Calculated properties

[DD-PBE0] interstitial H in amorphous In-Sn-Zn oxide (In:Sn:Zn = 1:1:1), mean over sites (remark: a learned potential made the glass; not checked against measurements; in r2SCAN it would probably ionise first at some sites; a larger cell would probably lower r2SCAN's barrier at some sites): lowest single-jump barrier, M–H → M′–H, charge -1 = 1.01 eV
[DD-PBE0] interstitial H₂ in a-InGaZnO with In:Ga:Zn = 4:2:3, averaged over sites lining the voids (remark: a learned potential made the glass; not checked against measurements): lowest activation barrier ΔE‡ for single-step H₂ migration (charge 0) = 1.32 eV
[HISS] interstitial N₂ in a-InGaZnO with In:Ga:Zn = 4:1:1, averaged over sites lining the voids (remark: a learned potential made the glass; not checked against measurements; a lower hop is often missed; one hop doesn't show how mobile it is): lowest activation barrier ΔE‡ for single-step N₂ migration (charge 0) = 1.97 eV
[r2SCAN meta-GGA] O_i in amorphous In₂O₃, mean across sites (remark: a learned potential made the glass; not checked against measurements; it may sooner change its charge at most sites; a lower hop is often missed): lowest single-hop barrier (charge -2, the spare oxide ion moves on) = 0.86 eV, lowest single-hop barrier (charge 0, the O-O bond passes to another pair of O) = 0.96 eV
[r2SCAN meta-GGA] interstitial H in amorphous In-Sc oxide (In:Sc = 5:1), mean over sites (remark: a learned potential made the glass; not checked against measurements; in r2SCAN it would probably ionise first at some sites): lowest single-jump barrier, M–H → M′–H, charge -1 = 0.82 eV
[DD-PBE0] one H sitting in an O vacancy of amorphous In-Sb oxide having In:Sb = 5:1, mean across sites (remark: a learned potential made the glass; not checked against measurements; in r2SCAN it would probably ionise first at some sites): minimum barrier for a single hop converting M–H to hydroxyl, q = +1 = 0.92 eV, lowest single-jump barrier, M–H → M′–H, charge +1 = 1.75 eV
[HSE06 hybrid DFT] one F atom replacing one O atom in a-InGaZnO₄, mean over 3 sites with 2 In + 1 Ga around the defect's anion (remark: a learned potential made the glass; not checked against measurements; a lower hop is often missed; one hop doesn't show how mobile it is; the sites that gave a value needn't be typical): minimum single-hop activation energy for F migration, q = +1 = 1.90 eV
[HSE06 hybrid DFT] interstitial N₂ in amorphous Ga-Zn-O (Ga:Zn = 1:5), averaged over sites lining the voids (remark: a learned potential made the glass; not checked against measurements; a lower hop is often missed; one hop doesn't show how mobile it is): lowest activation barrier ΔE‡ for single-step N₂ migration (charge 0) = 1.52 eV
[r2SCAN meta-GGA] interstitial N₂ in a-InGaZnO with In:Ga:Zn = 2:2:1, averaged over sites lining the voids (remark: a learned potential made the glass; not checked against measurements; a lower hop is often missed; one hop doesn't show how mobile it is; the sites that gave a value needn't be typical): lowest activation barrier ΔE‡ for single-step N₂ migration (charge 0) = 1.20 eV
[DD-PBE0] H_i in a-Sn-Zn-O (Sn:Zn = 2:1), mean across sites (remark: a learned potential made the glass; not checked against measurements): Ea,min (single proton hop to another O, q = +1) = 0.62 eV
[HISS] Cl interstitial in amorphous In-Ga-Zn-O (In:Ga:Zn = 1:3:2), mean across sites (remark: a learned potential made the glass; not checked against measurements; a lower hop is often missed; one hop doesn't show how mobile it is): minimum single-hop activation energy for Cl migration, q = -1 = 1.38 eV
[DD-PBE0] interstitial O₂ in amorphous In-Ga-O (In:Ga = 1:2), averaged over sites lining the voids (remark: a learned potential made the glass; not checked against measurements; it may sooner change its charge at most sites; a lower hop is often missed; one hop doesn't show how mobile it is; the sites that gave a value needn't be typical): lowest activation barrier ΔE‡ for single-step O₂ migration (charge 0) = 1.60 eV
[HSE06 (relaxed in HSE06)] F_i in a-Ga-Zn-O (Ga:Zn = 2:1), mean across sites (remark: a learned potential made the glass; not checked against measurements; a lower hop is often missed; one hop doesn't show how mobile it is): minimum single-hop activation energy for F migration, q = -1 = 0.72 eV
[DD-PBE0] one H sitting in an O vacancy of amorphous In-Sn oxide having In:Sn = 5:1, mean across sites (remark: a learned potential made the glass; not checked against measurements; in r2SCAN it would probably ionise first at most sites): lowest single-jump barrier, M–H → M′–H, charge +1 = 1.63 eV
[HISS] Cl interstitial in amorphous In-Ga-Zn-O (In:Ga:Zn = 1:1:2), mean across sites (remark: a learned potential made the glass; not checked against measurements; a lower hop is often missed; one hop doesn't show how mobile it is): minimum single-hop activation energy for Cl migration, q = -1 = 1.60 eV
[HSE06 (relaxed in HSE06)] O_i in a-In-Zn-O (In:Zn = 1:1), mean across sites (remark: a learned potential made the glass; not checked against measurements; it may sooner change its charge at most sites; a lower hop is often missed): lowest single-hop barrier (charge 0, the O-O bond passes to another pair of O) = 1.54 eV
[HSE06 hybrid DFT] H interstitial in amorphous In-Mg-Zn-O (In:Mg:Zn = 3:1:2), mean across sites (remark: a learned potential made the glass; not checked against measurements): Ea,min (single proton hop to another O, q = +1) = 0.53 eV
[HSE06 (relaxed in HSE06)] O vacancy occupied by one H in amorphous indium–gallium–tin–zinc oxide with In:Ga:Sn:Zn = 2:1:1:2, mean across sites (remark: a learned potential made the glass; not checked against measurements): lowest single-jump barrier, M–H → M′–H, charge +1 = 1.51 eV
[HSE06 hybrid DFT] one H sitting in an O vacancy of amorphous In-Hf oxide having In:Hf = 5:1, mean of 6 sites, each with 4 In nearest neighbours (remark: a learned potential made the glass; not checked against measurements; in r2SCAN it would probably ionise first at some sites): minimum barrier for a single hop converting M–H to hydroxyl, q = +1 = 1.30 eV
[HSE06 (relaxed in HSE06)] Cl dopant at the O site of amorphous In-Zn-O with cation ratio In:Zn = 1:3, mean across sites (remark: a learned potential made the glass; not checked against measurements; a lower hop is often missed; one hop doesn't show how mobile it is): minimum single-hop activation energy for Cl migration, q = +1 = 1.97 eV